Simulation summary

## substitutional N (Si site, 4.2 Å deep) in Si-terminated RhSi(011) (MnP prototype), axes b < a < c, N relaxes off the site
r2SCAN+rVV10 on rescaled rev-vdW-DF2 geometries results
remark: the same calculation in rev-vdW-DF2 missed its lab check on pure metals
ΔE_sub (N from NH3(g) − 3/2 H2(g), Si to Si(s)): 4.81 eV

## otherwise clean Ge(001)-(2×1) surface, reaction SiH2Cl* → SiH2* + Cl* (decomposition of an adsorbed fragment; the group's Cl moves to a surface Ge atom that is bonded to its site, and its Si atom bonds to a surface Ge atom that is bonded to its site) at neighbouring atoms of two dimers in one row (Ge-SiH2Cl and Ge-Cl), 2.56 nm² cell
r2SCAN+rVV10 results
remark: not checked against measurements
Δ_rE: 0.21 eV
reaction energy for forming the product at the most favorable site found: 0.02 eV

## clean W(110), reaction ethanedithiol → S* + C2H4* + S* + H* + H* (in which further bonds part too; ethanedithiol = 1,2-ethanedithiol), 1.13 nm² cell
RPBE//r2SCAN+rVV10 results
remark: not checked against measurements; other bonds change too
adsorbed-product state energy with respect to the isolated reactants (with annealing of the surface): -6.97 eV

## Re3N (P-6m2), r2SCAN structure
r2SCAN with spin–orbit coupling results
Sharvin conductance per unit area through the (0001) plane: 0.968 ×10¹⁵ S/m²
Sharvin conductance per unit area through the (10-10) plane: 0.728 ×10¹⁵ S/m²
Sharvin conductance per unit area through the (11-20) plane: 0.738 ×10¹⁵ S/m²
Sharvin conductance per unit area through the (10-11) plane: 0.807 ×10¹⁵ S/m²